Computed values

PBEsol gives MgIn2P2 in P63/mmc an electronic density of states near the Fermi level (within about 0.2 eV) of 0.061 states/eV per atom, a G_VRH of 32.92 GPa, a Hill Young's modulus E_H of 83.86 GPa, a C11 of 111.3 GPa, a C12 of 37.48 GPa and a C13 of 32.84 GPa.
r²SCAN+D3(BJ)+SOC predicts that the (110) surface of Pd4AuSn in C2/m (14.2 Å film) has a calculated E_gap of 0.00 eV.
LDA gives Ni on the Cu site (NiCu) in Cu₃Ge in P6₃/mmc (site fraction 1/18) an electronic density of states near the Fermi level (within about 0.4 eV) of 0.313 states/eV per atom.
r²SCAN+rVV10 predicts that the (110) surface of La₄PdAg₃ in P4/mmm (13.2-Å-thick slab) has a work function Φ of 2.90 eV.
HSE06 predicts that a neutral Pd vacancy (VPd) in Pd₂ZnIn in Fm-3m (32 atoms per supercell) has an electronic density of states near the Fermi level (within about 0.4 eV) of 0.259 states/eV per atom.
HSE06 predicts that Zn on the Cu site (ZnCu) in Pt₃Cu₂Al₁₀ in I4/mmm (site fraction 1/4) has a substitutional energy of 0.53 eV.
MACE-MPA-0 (machine-learned potential) predicts that Zn substituting for In (next to 1 As and 3 Sb) in InAl2As2Sb in P3m1 (1 in 8) has a substitutional energy of -0.31 eV.
HSE06 gives the (010) surface of Ta₃Mo in P2₁/m (9.2-Å-thick slab) (remark: doubtful: it includes the strain energy of another functional's geometry) a surface energy σ of 2.75 J m-2.